{"formula": "cubic Al", "sg": "No. 225", "case": "random distribution of Zn on the Al sublattice, 12.0 per 100 lattice sites", "xc": "GGA-PBEsol", "minimum Zn–Zn nearest-neighbor distance [angstrom]": 2.77, "smallest separation between any zinc atom and its nearest aluminum neighbour [angstrom]": 2.77, "minimum Al–Al nearest-neighbor distance [angstrom]": 2.78}